DFT results

| formula | symmetry | theory | ρ_ph(77 K) from Ziman's resistivity formula [μΩ cm] |
|---|---|---|---|
| TaW3 | #71 | the Boltzmann equation for a metal (r2SCAN, scaled by Ziman's formula, with PBEsol's spin-orbit correction) | 0.68 |
| TaMoN | #129 | the Boltzmann equation for a metal (r2SCAN, scaled by Ziman's formula, with PBEsol's spin-orbit correction) | 1.73 |